According to r2SCAN on HSE06 geometries, Ti on Hf's site next to Zr on Hf's site in HfO2 in Pca21 (charge -2, spin 1, about C1 symmetry, nucleus: Zr with 7 O at 2.03 to 2.35 Å, part of the defect, 3.67 Å from the atom with the most spin) (remark: the electron may be partly the host's own) has a local spin population from Voronoi analysis of 0.022 electrons.

At the HISS level, V_As defect in the interface region of HfO2 on GaAs(110) (0.9 Å into the GaAs from interface 1, the upper (110) face of GaAs against HfO2, at a site bonded to 3 Ga + 1 Hf, Fermi level at the VBM of GaAs, against grey As) (remark: one site in one model; not checked against measurements) shows a formation energy, charge state +3 of 1.77 eV and a formation energy, charge state +2 of 2.23 eV.

According to HSE06-D3(BJ)//r2SCAN+rVV10, the etch step (*C)3Si• + SF6(g) → (*C)3SiF + SF5(g) (the dangling bond taking F from SF6) on hydrogen-terminated 4H-SiC(0001) with one Si-H bond per top-layer Si atom (0.98 nm² cell) (remark: not checked against measurements; on the hexagonally stacked one of this polytype's two terraces) has a pre-reaction adsorption energy (negative = favorable) of -0.17 eV, an overall reaction energy (isolated reactants to isolated products) of -2.25 eV, a relative energy of the adsorbed product state (separated reactants = 0) of -2.51 eV and a desorption energy of the gas-phase product of 0.26 eV.

At the r2SCAN+rVV10 on rescaled r2SCAN geometries level, Cl trapped at a vacancy of Al in Ti2AlC in P63/mmc (Cl next to 6 Ti and 6 Al) (remark: not checked against measurements) shows a binding energy of interstitial chlorine to the vacancy excluding ZPE (positive for attraction) of 3.72 eV and a trapping energy of interstitial chlorine at the vacancy (positive if trapping is favourable, including r2SCAN zero-point energy) of 3.74 eV.

According to RPBE, Mg at the coincidence boundary between W (001) and TiN (001) (one solute atom per 0.80 nm², matched at 8:9 surface cells, rotated by 45°, TiN strained by -0.2% and -0.2%) (remark: the same calculation in r2SCAN missed its lab check; an idealized interface, with no sites tried inside the TiN) has a ΔW_sep per solute atom (Rice-Wang), solute on the W fracture surface, negative for embrittlement of -1.66 eV.

According to PBEsol ΔSCF on r2SCAN+rVV10 geometries, a Mo atom (in ClMoO2; bonded to 2 O and Cl, and to S of the surface) of the adsorbed product of the step S-H* + MoO2Cl2 → S-MoO2Cl* + HCl on SH/H-terminated Ge(100)-(2×1) (one of each per dimer, all SH on the same side of the dimer row) (coverage 0.78 per nm²) (remark: its lab check passed, but had no case like this; its calibration, in a metal, may not carry over; the product may have lower forms; less sure, as electrons probably drifted into a level that the hole pulls down; functionals disagree widely; less sure for a transition metal in a compound) has a Mo 3d5/2 binding energy (referenced to the vacuum level of the adsorbate-free surface, calibrated to one measured line) of 235.61 eV.

At the RPBE//rev-vdW-DF2 level, the reaction Ti(N(CH3)2)2Cl2* → Ti(CH3NCH2)(N(CH3)2)Cl2* + H* on Al-terminated γ-TiAl(110) precovered with 5.8 C2H5 per nm² (1.37 nm² cell) (remark: the surface itself rearranges; may include a further rebuilding of the surface; the reactant is unbound in this method, so this means little) shows an activation energy from the adsorbed reactant of 2.74 eV.

At the hybrid DFT (HSE06) level, a tungsten interstitial (W_i) in cristobalite-like germanium diselenide in No. 122 (remark: a lower state may be missing; spin-orbit coupling matters here, and is left out; less sure for a partly filled d or f shell; a charge may not be stable; the host's gap may be too narrow; this method missed its lab check) shows an ε(-/0) − E_v of 1.76 eV, an E_c − ε(-/0) of 0.69 eV, an ε(2-/-) − E_v of 1.76 eV, an E_c − ε(2-/-) of 0.69 eV, an ε(3-/2-) − E_v of 1.93 eV and an E_c − ε(3-/2-) of 0.51 eV.